DFT results

| formula | symmetry | method | result |
|---|---|---|---|
| Cl3FrYb | #221 | r2SCAN shifted to the HSE06 gap + spin-orbit coupling | RI (long-wavelength limit) 1.76; high-frequency relative permittivity 3.11; index of refraction n for 589 nm light 1.83; direct absorption edge (α = 1 μm⁻¹) 2.69 eV; calculated absorption onset relative to the band gap 0.33 eV; direct absorption edge (α = 10 μm⁻¹) 3.06 eV |
| C7H6INO4S | #14 | r2SCAN+rVV10 | Vzz(N) -8.49 ×10²¹ V/m²; EFG asymmetry parameter η at the N site 0.28; size of the N NMR quadrupolar coupling CQ 4.20 MHz; highest N NQR frequency 3.45 MHz; Vzz(S) 4.70 ×10²¹ V/m²; EFG asymmetry parameter η at the S site 0.38 |